Calculated properties

Si–P rupture in SiF3–PH2 by OH⁻ in aqueous medium (cluster model, Si:P), microsolvated by 3 extra waters, 1 mol/L etchant, associative route | PBE0-D3(BJ)/SMD//B3LYP-D4 (remark: this method missed its lab check; the change with temperature is unreliable) | log10 of the Eyring rate per bond in s⁻¹ (80 °C, 1 mol/L of etchant) 4.8
the aqueous cleavage of the Ge-H bond of GeH3-H by water (helped by H3PO4), 3 further explicit waters, etchant at 1 mol/L, direct path with no adduct | r²SCAN-D4/SMD//B3LYP-D4 (remark: this method missed its lab check; the change with temperature is unreliable; ωB97M-V's barriers for Ge and SiGe are far above those from measured etch rates) | log10 of the Eyring rate per bond in s⁻¹ (80 °C, 1 mol/L of etchant) -10.4 | log10 of the Eyring rate per bond in s⁻¹ (160 °C, 1 mol/L of etchant) -7.4
Si–O bond cleavage in SiF3-OSiH3 (a cluster model of SiO2) by H3PO4 in aqueous solution, microsolvated by 2 extra waters, 1 mol/L etchant, associative route | ωB97M-V/C-PCM//B3LYP-D4 (remark: this method missed its lab check; the change with temperature is unreliable) | log10 of the Eyring rate per bond in s⁻¹ (80 °C, 1 mol/L of etchant) 2.2 | log10 of the Eyring rate per bond in s⁻¹ (160 °C, 1 mol/L of etchant) 2.4
cleavage of the ring SiH(OH)(SiH2)5 at its SiH(OH)-SiH2 Si-Si bond by HF2⁻ in water, as a cluster model for amorphous silicon, microsolvated by 3 extra waters, 1 mol/L etchant, associative route | PBE0-D3(BJ)/SMD//B3LYP-D4 (remark: this method missed its lab check; the change with temperature is unreliable) | log10 of the Eyring rate per bond in s⁻¹ (80 °C, 1 mol/L of etchant) 2.7
oxidation of the Zn–S bond in the ZnS cluster model Zn(OH)(H2O)2-SH by Br2 in aqueous solution, with 3 extra water molecules treated explicitly, 1 mol L⁻¹ etchant, oxidation via a multistep mechanism | ωB97M-V/C-PCM//B3LYP-D4 (remark: this method missed its lab check; the change with temperature is unreliable; the metal has fewer neighbors than in many solids, so may react far more easily than its film; the metal may hold too few waters; ωB97M-V's barriers on metals are below measured ones) | log10 of the Eyring rate per bond in s⁻¹ (80 °C, 1 mol/L of etchant) 5.8
acid hydrolysis of the Si–O bond in the SiO2 cluster model Si(OH)3-OSi(OSiH3)3 by aqueous H3O⁺, microsolvated by 3 extra waters, 1 mol/L etchant, associative route | LC-ωPBE-D3(BJ)/SMD//B3LYP-D4 (remark: this method missed its lab check; the change with temperature is unreliable; probably too high, as the hydronium must stay beside the bond) | log10 of the Eyring rate per bond in s⁻¹ (80 °C, 1 mol/L of etchant) -1.9 | log10 of the Eyring rate per bond in s⁻¹ (160 °C, 1 mol/L of etchant) -1.2
F⁻-induced Si–N bond scission in Si(NH2)3-NH2 (a cluster representing silicon nitride) in water, no further explicit solvent waters, etchant at 1 M, associative pathway | PBE0-D3(BJ)/SMD//B3LYP-D4 (remark: this method missed its lab check; the change with temperature is unreliable; with so few waters the barrier may be far off; ωB97M-V's Si-N barriers are far below those from measured etch rates) | log10 of the Eyring rate per bond in s⁻¹ (80 °C, 1 mol/L of etchant) -3.8
aqueous cleavage of the Ge-O bond of GeH2(GeH3)-OH (a cluster model of germanium) by F⁻, microsolvated by 3 extra waters, 1 mol/L etchant, associative route | ωB97M-V/SMD//B3LYP-D4 (remark: this method missed its lab check; rough, as its top isn't a saddle) | log10 of the Eyring rate per bond in s⁻¹ (25 °C, 1 mol/L of etchant) -1.8 | log10 of the second-order Eyring rate constant per bond in L mol⁻¹ s⁻¹ (25 °C, dilute limit) -1.8
the aqueous oxidation of the Cd-S bond of Cd(OH)(H2O)2-SH (a cluster model of CdS) by Br2, 3 further explicit waters, etchant at 1 mol/L, multistep oxidation | ωB97M-V/C-PCM//B3LYP-D4 (remark: this method missed its lab check; the change with temperature is unreliable; the metal has fewer neighbors than in many solids, so may react far more easily than its film; the metal may hold too few waters; ωB97M-V's barriers on metals are below measured ones) | log10 of the Eyring rate per bond in s⁻¹ (80 °C, 1 mol/L of etchant) 7.7
OH⁻ attack on a Ge(SiH3)(OH)2-SiH3 cluster representing SiGe with Ge–Si bond rupture in aqueous medium, microsolvated by 6 extra waters, 1 mol/L etchant, associative route | ωB97M-V/C-PCM//B3LYP-D4 (remark: this method missed its lab check; the change with temperature is unreliable; ωB97M-V's barriers for Ge and SiGe are far above those from measured etch rates) | log10 of the Eyring rate per bond in s⁻¹ (80 °C, 1 mol/L of etchant) 1.8
hydrolysis of the Si–O bond in the SiO2 cluster model Si(OH)2F-OSi(OH)3 by H2O in aqueous solution, 1 additional explicit water molecule(s), neat water, associative pathway | ωB97M-V/C-PCM//B3LYP-D4 (remark: this method missed its lab check; the change with temperature is unreliable) | log10 of the Eyring rate per bond in s⁻¹ (80 °C, in pure water) -0.5 | log10 of the Eyring rate per bond in s⁻¹ (160 °C, in pure water) 0.2
Ge–Si bond cleavage in Ge(OH)F2-SiH3 (a cluster model of SiGe) by HF in aqueous solution, microsolvated by 3 extra waters, 1 mol/L etchant, associative route | LC-ωPBE-D3(BJ)/SMD//B3LYP-D4 (remark: this method missed its lab check; the change with temperature is unreliable; ωB97M-V's barriers for Ge and SiGe are far above those from measured etch rates) | log10 of the Eyring rate per bond in s⁻¹ (80 °C, 1 mol/L of etchant) -17.4